formula & symmetry & functional & mean Sr Bader volume [Å³] & mean Cu Bader volume [Å³] & mean As Bader volume [Å³] \\
\hline
Sr$_{3}$Cu$_{2}$As$_{4}$ (strontium copper arsenide) & C2/m & r2SCAN & 19.5 & 18.0 & 30.1 \\